r²SCAN+rVV10 gives the reaction SiH4 → SiH3* + H* (dissociative adsorption) on bare Re(0001) (1.05 nm² cell) a Bader charge on the reacting Re atom in the transition state of -0.10 e, a Bader charge on the reacting Si atom in the transition state of 1.68 e and a Bader charge on the reacting H atom in the transition state of -0.26 e.